formula & theory & remark & RA [fΩ m²] & average reflection probability R [%] & Landauer conductance per unit cross-sectional area [×10¹⁵ S/m²] \\
\hline
Σ35 (513)[11-2] symmetric tilt grain boundary in fcc Rh & PBEsol + Landauer transport & the same calculation in r2SCAN missed its lab check & 0.382 & 47.0 & 1.232 \\
the Σ3 (111)[1-10] symmetric tilt grain boundary in fluorite NiSi2 & r²SCAN + Landauer transport & this method missed its lab check on pure metals' clean boundaries & 4.64 & 72.7 & 0.1566 \\